Simulation summary

At the B3LYP-D4/C-PCM level, the second transition state in the aqueous cleavage of the Si-Cl bond of Si(SiH3)3-Cl (a cluster model of silicon after a halogen's etch) by HF (4 further explicit waters, etchant at 1 mol/L, associative path; at this point: Si-Cl breaks) shows a Si-Cl distance (bond to the leaving group) of 2.885 Å and a magnitude of the imaginary frequency of 53 cm-1. At the ωB97X-D3(BJ) level, the transition state of the gas-phase ligand exchange IrCl(CO)3 + SiH2I2 → IrI(CO)3 + SiH2ClI (singlet path) shows a Si-Cl distance (forming bond) of 2.26 Å and a Si-Cl Mayer bond order (forming bond) of 0.76. At the ωB97X-D3(BJ) level, the transition state of the gas-phase ligand exchange YCl3 + SiH2Cl2 → YHCl2 + SiHCl3 (singlet path, step 1 of 2) shows a Si-Cl distance (bond that the reaction forms) of 2.32 Å and a Si-Cl Mayer bond order (bond that the reaction forms) of 0.70. According to ωB97X-D3(BJ), the gas-phase reaction SiCl2F2 + HF → SiClF3 + HCl has a Si-Cl distance (reacting bond in the first reactant) of 2.01 Å, a Si-Cl Mayer bond order (reacting bond in the first reactant) of 1.27, a Hirshfeld charge on the Si in the first reactant of 0.50 e, a H-F distance (reacting bond in the second reactant) of 0.93 Å and a H-F Mayer bond order (reacting bond in the second reactant) of 0.97.